Calculated properties

Crystal & Space group & Case & Functional & Calculated minimum direct energy gap [eV] \\
\hline
Li$_{2}$RaSiS$_{4}$ & I-42m & (100) surface, 16.5 Å film & r²SCAN & 3.060 \\
strontium hafnium sulfide Sr$_{2}$HfS$_{4}$ & Pbam & (100) surface, 14.6 Å film & HSE06 & 2.499 \\
magnesium lead fluoride MgPbF$_{6}$ & R-3 & (11-20) surface, 5.3 Å film & HSE06 & 4.435 \\
SrV$_{2}$O$_{6}$ (strontium metavanadate) & C2/m & (010) surface, 5.4 Å film & r²SCAN & 2.586 \\
Pb₃SSeTe(100) surface & C2/m, #12 & t_film = 19.5 Å & PBEsol & 0.308 \\
mercury phosphide HgP$_{2}$ & Pna2$_{1}$ & (100) surface, 19.6 Å film & PBEsol & 1.428 \\
Fr$_{4}$OCl$_{2}$ & - & (100)-oriented film, about 14 Å thick (on the ordered crystal's own axes) & HSE06 & 1.338 \\
LaPbO$_{2}$Cl & P2$_{1}$/m & (010) surface, 8.2 Å film & PBEsol & 3.175 \\